DFT results

- formation of TaI* and HI* from TaI2* and H* on the nitrogen-terminated (10-11) facet of ε-TaN: r2SCAN+rVV10//rev-vdW-DF2 (remark: the same calculation in rev-vdW-DF2 missed its lab check; no saddle, and the path may rise further) energy of the proposed path's top above the separately adsorbed reactants 3.13 eV
- SiMe3(NHSiMe3) adsorbed on Si(111), with one H on each top Si atom, molecularly adsorbed at 0.87 per nm²: RPBE-D3//r2SCAN+rVV10 (remark: not checked against measurements) adsorption energy (negative if bound) -0.45 eV
- amorphous phase of In-Ga-Zn-O with 1:1:4 cation stoichiometry, In atom (bonded to 5 O; 3.40 Å from the defect) at an O vacancy holding two H (charge +2; as one H on metal and a hydroxyl; the missing O was bonded to 2 Ga and 1 Zn; nearest metals Ga at 1.8 Å, Zn at 1.9 Å, Ga at 2.0 Å, Ga at 3.2 Å and Ga at 3.4 Å): LAK on r2SCAN geometries (remark: such values missed their lab check, which had only other elements; a learned potential made the glass; the sign means little, as η is near 1) quadrupole coupling C_Q of ¹¹⁵In 109 MHz
- aqueous [InF(OH)(H2O)4]⁺, octahedral, singlet: B3LYP-D4/C-PCM with no outer waters highest harmonic wavenumber 3808 cm-1
- monoclinic HfO2(001) between TaC(001) electrodes, model's 32 Hf atoms bonded to seven O in the monoclinic HfO2(001) in a stack: PBEsol on r2SCAN geometries (remark: atoms' shifts narrowly missed their lab check; one small model of the interface; the shift's zero is unsure by a few tenths of an eV; the frozen core made Hf's shifts 21% too large in test molecules) mean initial-state Hf 4f binding-energy shift (relative to the mean line 3 to 5.5 Å from the metal in the monoclinic HfO2(001)) 0.40 eV, lowest initial-state Hf 4f binding-energy shift (relative to the mean line 3 to 5.5 Å from the metal in the monoclinic HfO2(001)) 0.08 eV, highest initial-state Hf 4f binding-energy shift (relative to the mean line 3 to 5.5 Å from the metal in the monoclinic HfO2(001)) 0.65 eV
- the reaction HCl* → Cl* + H* on Co/Si-terminated CoSi2(110): harmonic transition-state theory on optB88-vdW//rev-vdW-DF2 (remark: the same calculation in rev-vdW-DF2 missed its lab check on barriers) log10 of the forward rate constant in s⁻¹ (200 °C) 11.6, log10 of the forward rate constant in s⁻¹ (300 °C) 11.6, log10 of the forward rate constant in s⁻¹ (400 °C) 11.7, log10 of the backward rate constant in s⁻¹ (300 °C, per site at unit coverages) 3.8, log10 of the reaction probability per collision from the gas (300 °C) -0.3
- gaseous MnI, name: manganese monoiodide: B2GP-PLYP-D3(BJ)//ωB97X-D3(BJ) (remark: the quintet is spin-contaminated, so the true gap may differ much) electronic energy of the quintet relative to the septet 0.53 eV
- amorphous SiO2 with 4.1 OH per nm², reaction Mo(CO)6 → Mo(CO)5* + CO at a full inhibitor layer of HCOOH (bound by HCOOH + OH* → CHO2* + H2O; 4.1 per nm²), 1.45 nm² cell: optB88-vdW//r2SCAN+rVV10 (remark: not checked against measurements; one patch of a glass that a learned potential made; the separated products may be too high; the slab has a lower form) reaction energy (from the separated reactants to the separated products) 0.76 eV
- a-InGaZnO4 at a low density of 5.24 g/cm³, O atom (bonded to 1 In, 1 Ga and 1 Zn; 2.96 Å from the defect) at an O vacancy holding one H (charge -1; as H on metal; the missing O was bonded to 2 Ga and 1 Zn; nearest metals Zn at 1.5 Å, Ga at 1.7 Å, Ga at 2.1 Å, In at 3.3 Å and In at 3.8 Å): HSE06 on r2SCAN geometries (remark: such values missed their lab check; a learned potential made the glass; metals trap two of the electrons, and in HSE06 such forms are almost never as stable as charge +1) quadrupole coupling C_Q of ¹⁷O 5.43 MHz
- ZrN (Fm-3m, cubic), 1/2[1-10](110) slip, in-plane biaxial strain of −2% (negative = compressive): PBEsol on r2SCAN geometries (remark: not checked against measurements) unstable stacking fault energy (relaxed only along the normal) 1624 mJ/m²
- TiN(111) covered by 2/3 ML O + 1/3 ML OH, both on the N sites that continue the bulk lattice, surface Ti atom (bonded to 3 O, and to 2 O of the adsorbate; 0.6 Å above the adsorbate-free surface's top heavy atom) beside reacted O2 (turned into HO2 (with H from the slab, on Ti)), surface coverage 1.08 nm⁻²: RPBE ΔSCF on r2SCAN+rVV10 geometries (remark: its lab check passed, but had no case like this; an idealized termination; its calibration, in a metal, may not carry over; other products may be lower) core-level Ti 2p3/2 binding energy (from the Fermi level, calibrated to one measured line) 455.85 eV
- manganese–osmium neutral-atom pair in isolation, lowest-energy spin-unrestricted solution found: scalar-relativistic r2SCAN (remark: spin-contaminated, so the true ground state's may differ) net number of unpaired spins (2 Å apart) 3
- bare tungsten(110), reaction SiH3(NiPr2) → SiH2(NiPr2)* + H* (SiH3(NiPr2) = (diisopropylamino)silane) at a full inhibitor layer of (dimethylamino)trimethylsilane (bound by SiMe3(NMe2) → SiC5H14N* + ½ H2; 2.0 per nm²), 1.48 nm² supercell, gas pressure 10 Pa: transition-state theory on r2SCAN+rVV10 (remark: not checked against measurements; an unconfirmed saddle; other bonds change too; the inhibitors move aside, over an unknown barrier; with estimated vibrations) log10 of the reverse rate constant in s⁻¹ (250 °C) 3.5
- reaction Al(CH3)3* + TiBr4* → Al(CH3)3Br* + TiBr3* on the Al-terminated Al3Ti(110) surface: harmonic transition-state theory on r2SCAN+rVV10//rev-vdW-DF2 (remark: the same calculation in rev-vdW-DF2 missed its lab check on barriers; may include the slab's own magnetism; the program warned about an electronic state) log10 of the forward rate constant in s⁻¹ (200 °C, per site at unit coverages) -0.4, log10 of the forward rate constant in s⁻¹ (300 °C, per site at unit coverages) 2.0, log10 of the forward rate constant in s⁻¹ (400 °C, per site at unit coverages) 3.7, log10 of the backward rate constant in s⁻¹ (300 °C, per site at unit coverages) 5.4
- h-BN (P63/mmc), Rh on B's site, with the pure elements as reservoirs: HSE (remark: a hybrid suits this metal reservoir poorly; not checked against measurements) formation energy with Fermi level in mid gap 7.28 eV, most stable charge with Fermi level in mid gap 0.00 e, formation energy with Fermi level at valence band top (charge +1) 6.02 eV, formation energy with Fermi level at valence band top (charge 0) 7.28 eV, formation energy with Fermi level at valence band top (charge -1) 11.03 eV, formation energy with Fermi level at valence band top (charge -2) 15.77 eV
- splitting of surface-bound BH into adsorbed boron and hydrogen atoms on Ru(10-15): r2SCAN+rVV10//rev-vdW-DF2 (remark: the same calculation in rev-vdW-DF2 missed its lab check) activation barrier from the adsorbed reactant 0.13 eV